First-principles data

We ran r2SCAN+rVV10//rev-vdW-DF2 on the reaction Ru(cyclo[CCHCHCHCH])(CH3)(CO)2* → Ru(CH3)(CO)2* + cyclo[CCHCHCHCH]* on Ru(0001) (remark: this method puts whole depositions too far uphill) and found that its reaction energy for separately adsorbed reactants and products is 0.82 eV.
We ran RPBE//rev-vdW-DF2 on *MoOF$_{2}$ → *MoOF + *F over Mo(110) (remark: this method puts whole depositions too far uphill) and found that its reaction energy for separately adsorbed reactants and products is -0.27 eV.